Calculated properties

Compound, Symmetry, Method, Hole mass (along b) [m_e], Hole mass (at 21° from [10−1]) [m_e], Hole mass (at 25° from the normal to the bc plane) [m_e]
AlI2Cl, Cm, r2SCAN+rVV10, 0.38, 5.8, 11